Calculated properties

CsEuVS4 (space group P21/m, monoclinic); r2SCAN+rVV10; width of the fully spin-polarized energy window below the VBM: 1.50 eV; opposite-spin conduction band edge above the CBM: 0.29 eV
Bi2Cu(SeO3)4 (space group P21/c, monoclinic); r2SCAN+U; width of the fully spin-polarized energy window below the VBM: 0.13 eV; opposite-spin conduction band edge above the CBM: 1.73 eV
K2UNp2S6 (space group C2/m, monoclinic); r2SCAN+rVV10; width of the fully spin-polarized energy window below the VBM: 0.03 eV; opposite-spin conduction band edge above the CBM: 0.81 eV
Cs2Ni3PuF12 (space group C2/m); r2SCAN+U; width of the fully spin-polarized energy window below the VBM: 0.27 eV; opposite-spin conduction band edge above the CBM: 0.97 eV
V4O9 (space group Cmmm, orthorhombic); r2SCAN+U; width of the fully spin-polarized energy window below the VBM: 1.18 eV; opposite-spin conduction band edge above the CBM: 0.62 eV
ZnTiV(PO4)3 (space group Cc, monoclinic); r2SCAN+U; width of the fully spin-polarized energy window below the VBM: 1.89 eV; opposite-spin conduction band edge above the CBM: 0.06 eV
RbBiCuCl6 (space group C2, monoclinic); r2SCAN+U+rVV10; width of the fully spin-polarized energy window below the VBM: 0.05 eV; opposite-spin conduction band edge above the CBM: 2.96 eV
Cs2InNpBr6 (space group Pmmn, orthorhombic); r2SCAN+U; width of the fully spin-polarized energy window below the VBM: 0.56 eV; opposite-spin conduction band edge above the CBM: 0.43 eV
YCr(BO3)2 (space group R-3); r2SCAN+U; width of the fully spin-polarized energy window below the VBM: 1.01 eV; opposite-spin conduction band edge above the CBM: 0.90 eV
CoAu2(CN)8·8H2O (space group P-1, triclinic); r2SCAN+rVV10; width of the fully spin-polarized energy window below the VBM: 0.63 eV; opposite-spin conduction band edge above the CBM: 0.25 eV
CsRbOsF6 (space group P312); r²SCAN; width of the fully spin-polarized energy window below the VBM: 0.61 eV; opposite-spin conduction band edge above the CBM: 2.15 eV
Sr2SnVO6 (space group P21/c); r2SCAN+U; width of the fully spin-polarized energy window below the VBM: 1.32 eV; opposite-spin conduction band edge above the CBM: 0.77 eV
Mg2VO4 (space group I41/amd, tetragonal); r2SCAN+U; width of the fully spin-polarized energy window below the VBM: 2.66 eV; opposite-spin conduction band edge above the CBM: 0.88 eV
Cs5CrCl8 (space group Cmmm, orthorhombic); r2SCAN+U+rVV10; width of the fully spin-polarized energy window below the VBM: 0.07 eV; opposite-spin conduction band edge above the CBM: 1.43 eV
CaGd2B10O19 (space group C2, monoclinic); r²SCAN; width of the fully spin-polarized energy window below the VBM: 0.06 eV; opposite-spin conduction band edge above the CBM: 2.10 eV
Cs7Fe2O8 (space group P21/c, monoclinic); r2SCAN+U; width of the fully spin-polarized energy window below the VBM: 0.69 eV; opposite-spin conduction band edge above the CBM: 1.30 eV
K2EuSiSe5 (space group P21/c); r2SCAN+rVV10; width of the fully spin-polarized energy window below the VBM: 1.97 eV; opposite-spin conduction band edge above the CBM: 0.03 eV
CsPb2NpCl8 (space group P-1, triclinic); r2SCAN+U; width of the fully spin-polarized energy window below the VBM: 1.59 eV; opposite-spin conduction band edge above the CBM: 0.03 eV
FeCrO3 (space group R-3); r2SCAN+U; width of the fully spin-polarized energy window below the VBM: 0.82 eV; opposite-spin conduction band edge above the CBM: 2.01 eV
NaCeP2S6 (space group P-1, triclinic); r²SCAN; width of the fully spin-polarized energy window below the VBM: 1.16 eV; opposite-spin conduction band edge above the CBM: 0.73 eV
BaV10O17 (space group C2/c, monoclinic); r2SCAN+U; width of the fully spin-polarized energy window below the VBM: 0.06 eV; opposite-spin conduction band edge above the CBM: 0.48 eV
CeHS (space group P63/mmc, hexagonal); r²SCAN; width of the fully spin-polarized energy window below the VBM: 2.24 eV; opposite-spin conduction band edge above the CBM: 0.23 eV
Cs2ZnFe3F12 (space group C2/m); r2SCAN+U; width of the fully spin-polarized energy window below the VBM: 1.63 eV; opposite-spin conduction band edge above the CBM: 0.01 eV
K3Y2CrSe6 (space group C2/m, monoclinic); r2SCAN+rVV10; width of the fully spin-polarized energy window below the VBM: 0.05 eV; opposite-spin conduction band edge above the CBM: 0.57 eV
Rb2KCeCl6 (space group P21/c); r2SCAN+U; width of the fully spin-polarized energy window below the VBM: 2.32 eV; opposite-spin conduction band edge above the CBM: 0.83 eV
MgMn2(PO4)2F2 (space group P1, triclinic); r2SCAN+U; width of the fully spin-polarized energy window below the VBM: 0.68 eV; opposite-spin conduction band edge above the CBM: 2.04 eV
Ba2AlPuS5 (space group Cmc21, orthorhombic); r2SCAN+rVV10; width of the fully spin-polarized energy window below the VBM: 1.49 eV; opposite-spin conduction band edge above the CBM: 0.39 eV
C12H18Fe3N4O18 (space group P-1, triclinic); r2SCAN+U+rVV10; width of the fully spin-polarized energy window below the VBM: 0.27 eV; opposite-spin conduction band edge above the CBM: 0.01 eV
KBaMnCl5 (space group C2/c); r2SCAN+U+rVV10; width of the fully spin-polarized energy window below the VBM: 0.47 eV; opposite-spin conduction band edge above the CBM: 0.32 eV
V(OH)3 (space group P-1); r2SCAN+U; width of the fully spin-polarized energy window below the VBM: 2.42 eV; opposite-spin conduction band edge above the CBM: 1.27 eV
SrCuRuO6 (space group C2, monoclinic); r2SCAN+U; width of the fully spin-polarized energy window below the VBM: 0.49 eV; opposite-spin conduction band edge above the CBM: 0.35 eV
YPuO2Te (space group I4mm, tetragonal); r²SCAN; width of the fully spin-polarized energy window below the VBM: 1.02 eV; opposite-spin conduction band edge above the CBM: 0.90 eV